Computed values

Crystal; Symmetry; System; Theory; Remark; Result
Al₃NiCo₂; P4/mmm; -; TPSS; -; density of states within about 0.2 eV of the Fermi energy 0.586 states/eV per atom
Hf₂BiNaO₆; Imm2; uniaxially strained by +2% along [001]; HSE06; -; "distance from Bi to its farthest first-shell neighbor 2.783 Å; average strain perpendicular to the loading direction -0.443 %"
Ag2Al2Se3S; C2; -; rMS-RPBEl; -; V/N 24.2 Å³/atom
Mg₄Cd₂S₅Se; R3m; -; LDA+U; -; V/N 23.2 Å³/atom
K2CuF2Br2; C2/m; -; HISS; -; largest single-site spin moment (m_max) 0.795 Bohr magnetons
IrRhZnSn; F-43m; -; PBEsol; -; bulk modulus B 208 GPa
SnSc₃; P6₃/mmc; -; SevenNet-l3i5 (machine-learned potential); -; V/N 23.0 Å³/atom
SnAg₅; P6̄2m; -; PBEsol; without LO-TO splitting; highest phonon wavenumber at q = 0 (without LO–TO splitting) 165 cm^-1